Simulation summary

Task: estimate the PBEsol+SOC result for MoSi2-type Au2Al (ε_biax = -0.5% in the (001) plane).
Answer: calculated band gap 0.0 eV
As measured, unstrained Au2Al (phase not stated) has a band gap of 0 eV (metallic, no gap).

Q: What does HSE12 give for D019 Fe3Sn (+1% strain along [1-100], no Poisson relaxation)?
A: The calculated band gap is 0.0 eV.

Task: estimate the HSE result for MgNi2In (space group P4/mmm, no. 123).
Answer: calculated band gap 0.0 eV

Task: estimate the TPSSh result for h-magnesium oxide (space group P63/mmc, no. 194) (+1.5% equibiaxial strain in (11-20), other strain components zero).
Answer: calculated band gap 4.2 eV
When unstrained MgO (phase not stated) is measured, the band gap is 7.8 eV (bulk value, approximate).

Q: What does HSE give for ScAl3GeO8 (space group Cm)?
A: The calculated band gap is 5.5 eV.

Q: What does BLYP give for MgNiP (space group P63/mmc, no. 194)?
A: The calculated band gap is 0.0 eV.

Task: estimate the HSE result for magnesium sulfide (space group Pmmn, no. 59).
Answer: calculated band gap 4.5 eV

Task: estimate the HISS result for CuHfSn (space group P63mc).
Answer: calculated band gap 0.0 eV